Simulation summary

## Ca2AgGa3 (space group Cm)
r²SCAN results
K0: 57 GPa

## double perovskite Ba2MnWO6, temperature: 300
HSE results
fractional four-phonon scattering rate Γ4/Γ_tot of heat-carrying phonons at room temperature from the HSE06 Boltzmann transport equation (BTE): 15.4 %
mean free path above which phonons carry half of the heat at room temperature (Boltzmann transport, HSE06): 7.7 nm

## HfNbInC (space group P-3m1, no. 164)
r²SCAN results
K0: 154 GPa

## BaInGeF (space group P4/nmm, no. 129)
r²SCAN results
remark: without scattering by electrons; metallic, and in good metals electrons carry most of the heat; the lattice part leaves out scattering by electrons, so may be too high
a-axis lattice thermal conductivity at room temperature (r2SCAN, phonon BTE): 3.46 W/(m K)
phonon thermal conductivity along b at room temperature from r²SCAN Boltzmann transport calculations: 3.46 W/(m K)
c-axis lattice thermal conductivity at room temperature from the Boltzmann transport equation with r2SCAN: 1.70 W/(m K)
κL (avg., isotopically pure, 300 K, r2SCAN-BTE): 2.89 W/(m K)
maximum directional lattice thermal conductivity at room temperature from the Boltzmann transport equation with r2SCAN: 3.46 W/(m K)

## AgZn2BO4 (space group I-42m)
ensemble Monte Carlo (on r²SCAN's valleys corrected by HSE06) results
remark: still rising where the simulation ends
maximum electron drift velocity: 2.55 10⁷ cm/s

## Gd2HfO5 (space group Cmcm)
r²SCAN results
volume: 16.0 Å³ per atom

## Hf4Os3Ir (space group Im-3m, no. 229)
r²SCAN results
remark: the magnetic order is undecided
maximum magnetic moment on an individual atom: 0.08 Bohr magnetons
magnetization: 0.01 T
magnitude of the spin polarisation P at the Fermi energy: 3 %
energy gain of the FM state over the most stable alternative spin configuration: 0.0 meV per magnetic atom

## NbMo3 (space group Immm)
r²SCAN results
rms Fermi velocity: 8.55 10⁵ m/s
a-axis plasma frequency: 7.63 eV
ωp,b: 7.79 eV
c-axis plasma energy ħω_p: 6.95 eV